O₁₃Pb₇Te in R3m by r²SCAN shifted to the HSE06 gap -> calculated onset above band gap 0.53 eV, onset of direct absorption at 10 per μm 3.58 eV, direct absorption at 589 nm 0.00 per μm, efficiency of an ideal solar cell 0.5 μm thick by direct absorption 7.5 %
BiGaTe in Pm by r²SCAN+rVV10 shifted to the HSE06 gap -> calculated onset above band gap 0.34 eV, onset of direct absorption at 10 per μm 2.13 eV, direct absorption at 589 nm 9.3 per μm, efficiency of an ideal solar cell 0.5 μm thick by direct absorption 23.8 %
Cl₅OTe₇W in Pcca by r²SCAN+rVV10 shifted to the HSE06 gap -> calculated onset above band gap 0.21 eV, onset of direct absorption at 10 per μm 1.80 eV, direct absorption at 589 nm 8.7 per μm, efficiency of an ideal solar cell 0.5 μm thick by direct absorption 26.2 %
Dy₂K₂NpSe₆ in C2/m by r²SCAN+rVV10 shifted to the HSE06 gap (remark: 4f levels left out) -> calculated onset above band gap 0.29 eV, onset of direct absorption at 10 per μm 3.14 eV, direct absorption at 589 nm 0.00 per μm, efficiency of an ideal solar cell 0.5 μm thick by direct absorption 8.1 %
MgCrO3 in P-1 by r²SCAN+U shifted to the HSE06 gap -> calculated onset above band gap 0.14 eV, onset of direct absorption at 10 per μm 2.77 eV, direct absorption at 589 nm 0.00 per μm, efficiency of an ideal solar cell 0.5 μm thick by direct absorption 13.2 %
Hf₂N₂O in P2₁/m by r²SCAN shifted to the HSE06 gap -> calculated onset above band gap 0.55 eV, onset of direct absorption at 10 per μm 3.04 eV, direct absorption at 589 nm 0.00 per μm, efficiency of an ideal solar cell 0.5 μm thick by direct absorption 5.1 %
Cs2KAlP2 in Ibam by r²SCAN+rVV10 shifted to the HSE06 gap -> calculated onset above band gap 0.14 eV, onset of direct absorption at 10 per μm 2.62 eV, direct absorption at 589 nm 1.2 per μm, efficiency of an ideal solar cell 0.5 μm thick by direct absorption 19.5 %
OsSe2 in C2/m by r²SCAN+rVV10 shifted to the HSE06 gap -> calculated onset above band gap 0.17 eV, onset of direct absorption at 10 per μm 1.72 eV, direct absorption at 589 nm 26 per μm, efficiency of an ideal solar cell 0.5 μm thick by direct absorption 27.2 %
K₂S₆Sc₂U in C2/m by r²SCAN+rVV10 shifted to the HSE06 gap -> calculated onset above band gap 0.03 eV, onset of direct absorption at 10 per μm 3.24 eV, direct absorption at 589 nm 0.00 per μm, efficiency of an ideal solar cell 0.5 μm thick by direct absorption 7.3 %
C₂₆H₁₈N₄ in P-1 by r²SCAN+rVV10 shifted to the HSE06 gap -> calculated onset above band gap 0.08 eV, onset of direct absorption at 10 per μm 2.46 eV, direct absorption at 589 nm 0.29 per μm, efficiency of an ideal solar cell 0.5 μm thick by direct absorption 14.4 %
BiInSn2Se5 in Cmc21 by r²SCAN shifted to the HSE06 gap+SOC -> calculated onset above band gap 0.08 eV, onset of direct absorption at 10 per μm 1.66 eV, direct absorption at 589 nm 36 per μm, efficiency of an ideal solar cell 0.5 μm thick by direct absorption 29.2 %
KLi₃Pa₂Se₆ in C2/m by r²SCAN+rVV10 shifted to the HSE06 gap -> calculated onset above band gap 0.07 eV, onset of direct absorption at 10 per μm 4.08 eV, direct absorption at 589 nm 0.42 per μm, efficiency of an ideal solar cell 0.5 μm thick by direct absorption 16.8 %